At the r²SCAN+rVV10 shifted to the HSE06 gap level, TlTaBr6 (space group No. 15) shows a long-wavelength refractive index of 2.27, a high-frequency dielectric constant ε_∞ of 5.16, a RI at 589 nm of 2.52, a birefringence Δn at long wavelengths of 0.054, a 589 nm birefringence of 0.109 and a direct-transition absorption onset at α = 1 × 10⁴ cm⁻¹ of 2.71 eV.
At the r²SCAN+rVV10 level, C18H12FeN5O3 (space group No. 4) shows a depth of the other spin channel's band edge below the valence band maximum of 0.36 eV and a conduction band edge splitting ΔE_c between spin channels of 0.16 eV.
At the r²SCAN level, ordered K2ZnSn0.5Ge0.5 (space group No. 38) shows a V_zz at the Ge nucleus of -2.12 ×10²¹ V/m², an EFG asymmetry parameter η at the Ge site of 0.21, an unsigned quadrupole coupling constant (QCC) of Ge of 10.0 MHz and a highest-frequency Ge NQR line of 1.67 MHz.
According to r²SCAN, LiNi2Sn (space group Fm-3m) has a Ni 3d PDOS per atom integrated over occupied states of 9.0, an occupied Ni 3d band center relative to the Fermi level of -1.75 eV, a Sn 5s PDOS per atom integrated over occupied states of 1.4, an occupied Sn 5s band center relative to the Fermi level of -8.44 eV, a Sn 5p PDOS per atom integrated over occupied states of 3.3 and an occupied Sn 5p band center relative to the Fermi level of -3.73 eV.
At the r²SCAN level, Ir2B3 (space group No. 12) shows a K_0 of 243 GPa.
According to r²SCAN+U shifted to the HSE06 gap, NiTiO3 (space group No. 1) has a direct-transition absorption onset at α = 1 × 10⁴ cm⁻¹ of 3.34 eV, a calculated offset of the absorption onset above the band gap of 0.38 eV, a direct-transition absorption onset at α = 10 × 10⁴ cm⁻¹ of 4.31 eV, a direct absorption coefficient at 589 nm of 0.00 per μm and an ideal solar conversion efficiency of a 0.5 micron thick PV cell without phonon-assisted absorption of 2.0 %.
According to r²SCAN+U+rVV10, KNaFe2Cl6 (space group C2/c) has a V_zz at the K nucleus of 0.51 ×10²¹ V/m², an EFG asymmetry parameter η at the K site of 0.17, an unsigned quadrupole coupling constant (QCC) of K of 0.739 MHz, a highest-frequency K NQR line of 0.371 MHz, a V_zz at the Na nucleus of 0.23 ×10²¹ V/m² and an EFG asymmetry parameter η at the Na site of 0.96.
At the r²SCAN level, Y2AuAl (space group No. 123) shows a DOS(E_F) (with SOC) of 0.47 per eV per atom.